{"compound": "monoclinic Ba2LaNbO6", "space_group": "C2/m, #12", "system": "-0.8% equibiaxial strain in (010)", "method": "AM05", "CBM effective mass [m_0]": 0.75}
{"compound": "monoclinic SnGeBi4Se8", "space_group": "C2/m, #12", "method": "GLLB-SC", "CBM effective mass [m_0]": 0.17}
{"compound": "hexagonal KS", "space_group": "P-62m, #189", "method": "AM05", "CBM effective mass [m_0]": 0.50}
{"compound": "rhombohedral MgGeTi2O6", "space_group": "R3, #146", "system": "+1.5% equibiaxial strain in (11-20)", "method": "PBEsol", "remark": "doubtful", "CBM effective mass [m_0]": 1.87}
{"compound": "monoclinic WMo3S6Se2", "space_group": "Cm, #8", "method": "r2SCAN+D3(BJ)", "remark": "doubtful", "CBM effective mass [m_0]": 0.60}
{"compound": "schuetteite (Hg3SO6)", "space_group": "P3121, #152", "system": "+2.4% equibiaxial strain in (0001)", "method": "r2SCAN+D3(BJ)", "CBM effective mass [m_0]": 0.29}
{"compound": "SrCaTi2O6", "space_group": "I-42m", "system": "-2.4% biaxial strain in the (001) plane", "method": "PBEsol", "remark": "doubtful", "CBM effective mass [m_0]": 0.89}
{"compound": "Sn2S3Se", "system": "2D sheet", "method": "r²SCAN", "remark": "doubtful", "CBM effective mass [m_0]": 0.38}
{"compound": "trigonal GaAlAs2", "space_group": "P3m1, #156", "method": "GLLB-SC", "CBM effective mass [m_0]": 0.15}
{"compound": "W3MoSe8", "space_group": "Pmm2", "system": "+3% uniaxial strain along [010], other dimensions held", "method": "GFN1-xTB (tight binding)", "CBM effective mass [m_0]": 0.75}
{"compound": "tetragonal Cs2PbSnCl6", "space_group": "P4/m, #83", "system": "-3% strain applied along the [110] axis", "method": "PBEsol", "CBM effective mass [m_0]": 0.23}
{"compound": "cubic perovskite CaZrO3", "method": "WC", "CBM effective mass [m_0]": 0.49}
{"compound": "cubic ZnSO4", "space_group": "F-43m, #216", "method": "GLLB-SC", "CBM effective mass [m_0]": 0.53}
{"compound": "hexagonal ZrSiC2", "space_group": "P63mc, #186", "method": "LDA", "CBM effective mass [m_0]": 0.46}
{"compound": "orthorhombic AlB5N6", "space_group": "Amm2, #38", "system": "under 4.5 GPa", "method": "GFN1-xTB (tight binding)", "CBM effective mass [m_0]": 0.67}
{"compound": "tetragonal Pb2ZrTiO6", "space_group": "P4/mmm, #123", "system": "under 9 GPa", "method": "PBE", "remark": "doubtful", "CBM effective mass [m_0]": 0.75}
{"compound": "rhombohedral InGa2AlO6", "space_group": "R3, #146", "method": "PBE", "CBM effective mass [m_0]": 0.25}
{"compound": "tetragonal InAgZr2O6", "space_group": "I-42m, #121", "method": "r²SCAN", "CBM effective mass [m_0]": 0.33}
{"compound": "monoclinic In2GaAlN4", "space_group": "Pm, #6", "system": "under uniaxial strain of +2% in the [010] direction, other dimensions fixed", "method": "PBEsol", "CBM effective mass [m_0]": 0.10}
{"compound": "triclinic YTaBr2Cl6", "space_group": "P1, #1", "method": "LDA", "CBM effective mass [m_0]": 2.01}
{"compound": "orthorhombic Si3GeO8", "space_group": "Pmmm, #47", "system": "+1.5% strain applied along the [100] axis", "method": "PBEsol", "CBM effective mass [m_0]": 0.41}
{"compound": "trigonal Pb3HfZr2O9", "space_group": "P3m1, #156", "system": "+3% biaxial strain parallel to (0001), zero out-of-plane strain", "method": "LAK", "CBM effective mass [m_0]": 0.41}
{"compound": "monoclinic ZrSiN2O", "space_group": "Cm, #8", "method": "LDA", "CBM effective mass [m_0]": 1.12}
{"compound": "monoclinic La2ScAlO6", "space_group": "C2/m, #12", "system": "constrained to the La2LuAlO6 lattice", "method": "r2SCAN+rVV10", "CBM effective mass [m_0]": 0.99}
{"compound": "trigonal Mo2SSe3", "space_group": "P3m1, #156", "system": "under uniaxial strain of +3.6% in the [0001] direction, other dimensions fixed", "method": "PBE+D3(BJ)", "CBM effective mass [m_0]": 0.70}
{"compound": "cubic La2ScBiO6", "space_group": "Fm-3m, #225", "method": "PBE", "remark": "doubtful", "CBM effective mass [m_0]": 1.80}
{"compound": "rhombohedral Li2ZrSO6", "space_group": "R3, #146", "method": "PBEsol", "CBM effective mass [m_0]": 0.93}
{"compound": "orthorhombic SnS", "space_group": "Cmce, #64", "experimental value": "SnS (orthorhombic, Pnma): electron mass 0.45 m_e (density-of-states)", "method": "r2SCAN+rVV10", "CBM effective mass [m_0]": 0.27}
{"compound": "monoclinic SnSi3O8", "space_group": "P2/m, #10", "method": "PBE", "CBM effective mass [m_0]": 0.39}
{"compound": "monoclinic InAl3O6", "space_group": "Cm, #8", "method": "LDA", "CBM effective mass [m_0]": 0.34}
{"compound": "tetragonal Y2ScAlO6", "space_group": "I4/m, #87", "system": "under 4 GPa", "method": "PBE", "CBM effective mass [m_0]": 0.78}
{"compound": "tetragonal HfVO4", "space_group": "P-4m2, #115", "method": "mBJ", "remark": "doubtful", "CBM effective mass [m_0]": 1.26}